Simulation summary

We ran GGA-PBE on ZnTiO3 [Pna2_1] and found that its a is 5.347 Å, its b lattice parameter is 5.088 Å and its c is 7.673 Å.

We ran GGA-PBEsol on the (100) surface plane of tetragonal Sr2MgWO6 (film 8.3 angstroms in thickness) and found that its IP is 5.41 eV.

We ran GGA-PBE on Cs3OI [P6_3/mmc] and found that its mean atomic volume is 44.0 Å³ per atom.

We ran PBE+D3(BJ) on the (110) surface plane of chalcopyrite-type ZnGeP2 (film 7.8 angstroms in thickness) and found that its IP is 5.32 eV.

We ran LDA on TlInIBr [P4mm] and found that its calculated bandgap is 0.82 eV.

When Ge incorporated on the Bi sublattice (GeBi) in Rh2Bi [Fm-3m] (site fraction 1/8) is calculated with GGA-PBEsol, the substitutional energy is -1.30 eV.

When a two-dimensional crystal of Pt4S4TeSe3 is calculated with GGA-PBE (remark: doubtful), the electron affinity χ is 4.89 eV.

We ran GGA-PBEsol on Cl incorporated on the N sublattice (ClN) in TiN (site fraction 1/16) and found that its mean density of states in a window of roughly ±0.4 eV centred on EF is 0.399 states/eV per atom.

We ran GGA-PBE on the (110) surface plane of YScN2 [P4/mmm] (film 7.0 angstroms in thickness) and found that its electron affinity χ is 2.98 eV.

We ran HSE on Sb4Se3Te2S [Pm] and found that its calculated bandgap is 0.43 eV.

When Bi incorporated on the Si sublattice (BiSi) in zincblende SiGe [F-43m] (site fraction 1/27) is calculated with MACE-MPA-0 (machine-learned potential), the substitutional energy is 0.98 eV.

We ran GGA-PBE on the (010) surface plane of WMo [Cmmm] (film 18.0 angstroms in thickness) and found that its average distance from each atom to its closest neighbor is 2.708 Å, its height difference between the highest and lowest nuclei in the film is 15.56 Å and its shortest interatomic distance is 2.669 Å.

We ran GGA-PBEsol on the (10-10) surface of silver subfluoride (Ag2F) [P-3m1] (10.2 Å film) and found that its average distance from each atom to its closest neighbor is 2.365 Å, its height difference between the highest and lowest nuclei in the film is 8.981 Å and its shortest interatomic distance is 2.323 Å.

When the (010) surface plane of orthorhombic FeTe2 (film 9.4 angstroms in thickness) is calculated with LDA (remark: doubtful: it includes the strain energy of another functional's geometry), the specific surface energy is 1.16 J/m^2.

We ran PBE+D3 on the (010) surface plane of Si2GeN4 [P2_1/m] (film 4.5 angstroms in thickness) and found that its electron affinity χ is 5.37 eV.

We ran GGA-PBE on the (100) surface plane of alpha-cristobalite SiO2 [P4_12_12] (film 7.5 angstroms in thickness) and found that its specific surface energy is 0.62 J/m^2. Experiment gives SiO2 (amorphous) a mean surface energy of 0.259 J/m² (296 K, surface in air, HF solution calorimetry).